Task: estimate the rMS-RPBEl result for L10 CoPt in No. 123.
Answer: computed VBM–CBM gap 0.0 eV
In the lab, CoPt (phase not stated) shows a band gap of 0 eV (metallic, no gap).

Q: What does HSE06 give for a (110)-cut slab of BaCaZn (~11 Å thick)?
A: The computed VBM–CBM gap is 0.0 eV.

Q: What does v2-sregTM give for the (11-20) surface plane of ordered ScTe0.5S0.5 in No. 160 (thickness t = 5.6 Å)?
A: The density of states N(E) averaged over approximately E_F ± 0.2 eV is 0.699 states/eV per atom.

Q: What does r2SCAN+SOC give for Y5Zr3N8 in R-3m?
A: The density of states N(E) averaged over approximately E_F ± 0.4 eV is 0.207 states/eV per atom.

Q: What does PBEsol give for NbMnIrAl in No. 216?
A: The density of states N(E) averaged over approximately E_F ± 0.2 eV is 0.122 states/eV per atom, the Voigt–Reuss–Hill shear modulus is 116.2 GPa, the aggregate Young's modulus Y (VRH) is 301.0 GPa, the C11 is 399.6 GPa, the C12 is 167.6 GPa and the C44 is 116.3 GPa.

Q: What does MS0 give for Hf3NbC4 in Cmmm?
A: The density of states N(E) averaged over approximately E_F ± 0.4 eV is 0.214 states/eV per atom.

Task: estimate the r2SCAN result for neutral Co on the Hf site in Hf2Co6B in No. 123 (relative to the pure elements, supercell of 36 atoms) (remark: doubtful).
Answer: formation energy E_f 2.0 eV

Task: estimate the PBEsol result for the (001) surface plane of wolframite-type NiMoO4 (thickness t = 4.9 Å) (remark: not the ground state).
Answer: electron affinity (EA) 6.2 eV

Q: What does r2SCAN+rVV10 give for Nb5VW4 in No. 123?
A: The density of states N(E) averaged over approximately E_F ± 0.2 eV is 0.854 states/eV per atom.

Q: What does PBEsol+D3 give for ordered Ba0.25Sr0.75O2 in No. 71 (remark: doubtful: it includes the strain energy of another functional's geometry)?
A: The heat of formation is -2.1 eV atom⁻¹.

Q: What does vdW-DF give for Sr4CaCdAl14 in No. 121?
A: The density of states N(E) averaged over approximately E_F ± 0.4 eV is 0.347 states/eV per atom.

Task: estimate the r2SCAN+rVV10 result for the (110) surface of TiPdNiSn in F-43m (8.8 Å film).
Answer: E_surf 1.7 J/m^2

Task: estimate the HSE06 result for the (010) surface plane of Cd4HgS3Te2 in No. 8 (thickness t = 8.6 Å).
Answer: computed VBM–CBM gap 2.2 eV

Task: estimate the HSE06 result for the (100) surface plane of SrAg5Se4 in No. 71 (thickness t = 8.4 Å) (remark: doubtful: it includes the strain energy of another functional's geometry).
Answer: E_surf 0.3 J/m^2

Q: What does DD-r2SCANH+SOC give for Ba2LaCu5S6 in No. 12?
A: The computed largest gap near E_F is 1.824 eV and the computed highest occupied to lowest unoccupied eigenvalue gap is 1.824 eV.

Task: estimate the PBEsol result for the (010) surface plane of ordered W0.5Mo0.5 in No. 38 (thickness t = 8.9 Å).
Answer: E_surf 3.4 J/m^2